Simulation summary

## Y-doped m-Hf0.5Zr0.5O2 (P21/c), 6.25 cat% Y, with 1.56% compensating O vacancies, clamped to the polar phase's (111) plane at +3% biaxial strain, in its own lowest orientation, one quasi-random Hf15Zr15Y2O63 cell
r2SCAN+rVV10 results
mean qB(Y): 2.24 e
mean qB(Hf): 2.72 e
mean qB(Zr): 2.68 e
mean qB(O): -1.35 e

## polar o-ZrO2 with 6.25% of the cations replaced by Y and 1.56% of the O sites left vacant as compensation, clamped to the polar phase's (111) plane at -1% biaxial strain, in its own lowest orientation, one quasi-random Zr30Y2O63 cell
r2SCAN+rVV10 results
mean qB(Y): 2.23 e
mean qB(Zr): 2.69 e
mean qB(O): -1.35 e

## polar o-HfO2 with 6.25% of the cations replaced by Y and 1.56% of the O sites left vacant as compensation, (001) film at -1% biaxial strain, one quasi-random Hf30Y2O63 cell
r2SCAN+rVV10 results
mean qB(Y): 2.23 e
mean qB(Hf): 2.72 e
mean qB(O): -1.37 e

## polar o-Hf0.5Zr0.5O2 with 12.5% of the cations replaced by Y and 3.12% of the O sites left vacant as compensation, (001) film at 0% biaxial strain, one quasi-random Hf14Zr14Y4O62 cell
r2SCAN+rVV10 results
mean qB(Y): 2.25 e
mean qB(Hf): 2.72 e
mean qB(Zr): 2.68 e
mean qB(O): -1.37 e